CaBrCl(110) surface in P2/m, 7.1 Å film
functional: DFT-r2SCAN
surface energy: 0.30 J m-2